First-principles data

r²SCAN+rVV10 predicts that one gold atom on free-standing monolayer 1H-MoSe₂ with one molybdenum vacancy (adatom at its binding site) (remark: this method missed its lab check) has a distance from the sheet's mid-plane of 0.13 Å. r²SCAN+rVV10 gives one Cs atom adsorbed on free-standing monolayer graphene with a pentagon-heptagon grain boundary of tilt angle 21.8° (activated state for permeation through the membrane) a distance from the sheet's mid-plane of 0.02 Å, a Bader charge of Cs of 0.83 e, a shortest Cs-C distance of 2.45 Å and a deformation energy of the sheet of 14.22 eV. r²SCAN+rVV10 gives one Mo atom on free-standing pristine monolayer 1T-HfSe2 (at the transition state for passing through) a distance from the sheet's mid-plane of 0.32 Å, a Bader charge of Mo of 0.27 e, a Hirshfeld moment of Mo of 0.00 μB, a net spin moment of 0 μB, a shortest Mo-Se distance of 2.49 Å and a shortest Mo-Hf distance of 2.51 Å. r²SCAN+rVV10 predicts that one Rh atom on a perfect, vacancy-free 1T-PtS₂ ML sheet (freestanding) (adatom at its binding site) (remark: this method missed its lab check) has a distance from the sheet's mid-plane of 2.61 Å. r²SCAN+rVV10 predicts that one V atom adsorbed on free-standing monolayer graphene with a pentagon-heptagon grain boundary of tilt angle 21.8° (activated state for permeation through the membrane) has a distance from the sheet's mid-plane of 0.45 Å, a Bader charge of V of 1.46 e, a Hirshfeld moment of V of 1.10 μB, a net spin moment of 1 μB, a shortest V-C distance of 1.77 Å and a deformation energy of the sheet of 7.39 eV. r²SCAN+rVV10 predicts that one Re atom on suspended graphene containing a single C vacancy (adatom at its binding site) (remark: this method missed its lab check) has a distance from the sheet's mid-plane of 1.35 Å. r²SCAN+rVV10 predicts that one Ir atom on a freestanding ML h-BN membrane with a tetra-vacancy (B site and its three nearest-neighbour sites empty) (adatom at its binding site) (remark: this method missed its lab check) has a distance from the sheet's mid-plane of 0.07 Å. r²SCAN+rVV10 predicts that Sr/1H-MoS₂ free-standing monolayer with one S2 double vacancy, both S atoms of a column removed (one Sr atom) (activated state for permeation through the membrane) has a distance from the sheet's mid-plane of 0.00 Å, a Bader charge of Sr of 1.10 e, a Hirshfeld moment of Sr of 0.00 μB, a net spin moment of 0 μB, a shortest Sr-Mo distance of 2.52 Å and a shortest Sr-S distance of 3.08 Å. r²SCAN+rVV10 gives one Ti adatom on freestanding perfect 1H-MoS₂ monolayer with the in-plane lattice expanded by 2% biaxially (adatom at its binding site) (remark: this method missed its lab check) a distance from the sheet's mid-plane of 2.95 Å. r²SCAN+rVV10 predicts that one K atom on free-standing monolayer h-BN with a divacancy (at the transition state for passing through) has a distance from the sheet's mid-plane of 0.00 Å, a Bader charge of K of 0.75 e, a Hirshfeld moment of K of 0.07 μB, a net spin moment of 1 μB, a shortest K-N distance of 2.18 Å and a shortest K-B distance of 2.52 Å. r²SCAN+rVV10 predicts that one Ru atom on free-standing pristine monolayer 1H-WSe2, at 6% biaxial tension (at its deepest site) has a distance from the sheet's mid-plane of 1.21 Å, a Bader charge of Ru of -0.03 e, a Hirshfeld moment of Ru of 0.23 μB, a net spin moment of 0 μB, a shortest Ru-W distance of 2.19 Å and a shortest Ru-Se distance of 2.40 Å. r²SCAN+rVV10 gives isolated Ni atom on a suspended pristine InSe monolayer (activated state for permeation through the membrane) a distance from the sheet's mid-plane of 1.02 Å, a Bader charge of Ni of -0.06 e, a Hirshfeld moment of Ni of 0.00 μB, a net spin moment of 0 μB, a shortest Ni-In distance of 2.38 Å and a shortest Ni-Se distance of 2.53 Å. r²SCAN+rVV10 predicts that lone Ru adatom on a suspended 1H-MoS₂ sheet, one layer thick, strained 6% in biaxial tension, with two nearest S vacancies on opposite surfaces (adatom at its binding site) (remark: this method missed its lab check) has a distance from the sheet's mid-plane of 0.65 Å. r²SCAN+rVV10 predicts that one Pb atom on free-standing pristine monolayer 1T-SnS2 (at the transition state for passing through) (remark: the highest hop lies on one face, not in the crossing) has a distance from the sheet's mid-plane of 3.23 Å, a Bader charge of Pb of 1.00 e, a Hirshfeld moment of Pb of 0.00 μB, a net spin moment of 0 μB, a shortest Pb-S distance of 2.60 Å and a deformation energy of the sheet of 5.16 eV. r²SCAN+rVV10 predicts that single tungsten adatom on an unsupported perfect monolayer of h-BN (activated state for permeation through the membrane) has a distance from the sheet's mid-plane of 0.73 Å, a Bader charge of W of 1.13 e, a Hirshfeld moment of W of 0.14 μB, a net spin moment of 0 μB, a shortest W-N distance of 1.93 Å and a shortest W-B distance of 1.99 Å. r²SCAN+rVV10 gives Pt adatom on a free-standing 1T-ZrS₂ monolayer with a nearest-neighbour S divacancy across the layer, one vacancy in the top and one in the bottom face (activated state for permeation through the membrane) a distance from the sheet's mid-plane of 0.20 Å, a Bader charge of Pt of -0.99 e, a shortest Pt-Zr distance of 2.51 Å and a deformation energy of the sheet of 0.56 eV. r²SCAN+rVV10 predicts that single Ir atom on freestanding 1H-MoS₂ monolayer with two adjacent S column vacancies (four S atoms missing) (adatom at its binding site) (remark: this method missed its lab check) has a distance from the sheet's mid-plane of 1.41 Å. r²SCAN+rVV10 gives one Ir atom on a perfect, vacancy-free 1T-SnS₂ ML sheet (freestanding) (activated state for permeation through the membrane) a distance from the sheet's mid-plane of 0.22 Å, a Bader charge of Ir of -0.33 e, a Hirshfeld moment of Ir of 0.38 μB, a net spin moment of 1 μB, a shortest Ir-S distance of 2.12 Å and a shortest Ir-Sn distance of 2.46 Å. r²SCAN+rVV10 gives single Ta atom on a freestanding h-BN sheet, one layer thick, with one B atom removed (adatom at its binding site) (remark: this method missed its lab check) a distance from the sheet's mid-plane of 1.34 Å. r²SCAN+rVV10 gives single Ni atom on freestanding pristine monolayer 1H-MoSe₂ (adatom at its binding site) (remark: this method missed its lab check) a distance from the sheet's mid-plane of 2.57 Å. r²SCAN+rVV10 predicts that a lone rhodium (Rh) atom on free-standing monolayer h-BN with an isolated B vacancy, lattice stretched 4% in both in-plane directions (activated state for permeation through the membrane) has a distance from the sheet's mid-plane of 0.00 Å, a Bader charge of Rh of 0.84 e, a Hirshfeld moment of Rh of 0.00 μB, a net spin moment of 0 μB, a shortest Rh-N distance of 1.83 Å and a deformation energy of the sheet of 0.33 eV. rev-vdW-DF2 predicts that single Cr atom on freestanding pristine monolayer 1H-TaS₂ (activated state for permeation through the membrane) has a distance from the sheet's mid-plane of 0.31 Å, a Bader charge of Cr of 0.76 e, a Hirshfeld moment of Cr of 0.92 μB, a net spin moment of 1.14 μB, a shortest Cr-S distance of 2.21 Å and a shortest Cr-Ta distance of 2.43 Å. r²SCAN+rVV10 predicts that one Rh atom on free-standing graphene with a single C vacancy (at the transition state for passing through) has a distance from the sheet's mid-plane of 0.31 Å, a Bader charge of Rh of 0.33 e, a shortest Rh-C distance of 1.77 Å and a deformation energy of the sheet of 2.39 eV. rev-vdW-DF2 predicts that Ta/1H-NbS₂ free-standing monolayer with one S2 double vacancy, both S atoms of a column removed (one Ta atom) (activated state for permeation through the membrane) has a distance from the sheet's mid-plane of 1.20 Å, a Bader charge of Ta of 0.70 e, a Hirshfeld moment of Ta of 0.00 μB, a net spin moment of 0 μB, a shortest Ta-S distance of 2.37 Å and a shortest Ta-Nb distance of 2.70 Å. r²SCAN+rVV10 gives one Ca atom on suspended single-layer h-BN with a double vacancy (activated state for permeation through the membrane) a distance from the sheet's mid-plane of 0.00 Å, a Bader charge of Ca of 1.43 e, a Hirshfeld moment of Ca of 0.00 μB, a net spin moment of 0 μB, a shortest Ca-N distance of 2.06 Å and a shortest Ca-B distance of 2.41 Å. r²SCAN+rVV10 predicts that one Sc atom on free-standing pristine monolayer 1H-WS2 (at the transition state for passing through) has a distance from the sheet's mid-plane of 0.47 Å, a Bader charge of Sc of 1.50 e, a Hirshfeld moment of Sc of 0.23 μB, a net spin moment of 1 μB, a shortest Sc-S distance of 2.28 Å and a shortest Sc-W distance of 2.43 Å. r²SCAN+rVV10 predicts that Ir on free-standing pristine graphene under +4% biaxial strain (tensile) (activated state for permeation through the membrane) has a distance from the sheet's mid-plane of 0.00 Å, a Bader charge of Ir of 0.72 e, a Hirshfeld moment of Ir of 0.41 μB, a net spin moment of 1 μB, a shortest Ir-C distance of 1.95 Å and a deformation energy of the sheet of 12.60 eV. r²SCAN+rVV10 gives single Zn atom on freestanding pristine monolayer 1H-WS₂ (adatom at its binding site) (remark: this method missed its lab check) a distance from the sheet's mid-plane of 4.42 Å. r²SCAN+rVV10 gives free-standing monolayer 1H-MoS₂ with a 21.8°, S-S-bonded 5-7 tilt boundary and one adsorbed Na atom (activated state for permeation through the membrane) a distance from the sheet's mid-plane of 0.60 Å, a Bader charge of Na of 0.77 e, a shortest Na-S distance of 2.42 Å, a shortest Na-Mo distance of 2.54 Å and a deformation energy of the sheet of 1.48 eV. r²SCAN+rVV10 predicts that Sr adatom on freestanding N-doped divacancy graphene with 4 N atoms substituted at the vacancy edge (adatom at its binding site) (remark: this method missed its lab check) has a distance from the sheet's mid-plane of 1.51 Å. r²SCAN+rVV10 predicts that one Pd atom on free-standing monolayer 1H-MoS2 with two S vacancies, one in each face and as close as they can be (where it lands) (remark: this method missed its lab check) has a distance from the sheet's mid-plane of 2.04 Å. r²SCAN+rVV10 gives single Mn atom on unsupported 1H-phase MoSe₂ monolayer with a pore left by removing one Mo and its full shell of six Se (adatom at its binding site) (remark: this method missed its lab check) a distance from the sheet's mid-plane of 0.16 Å.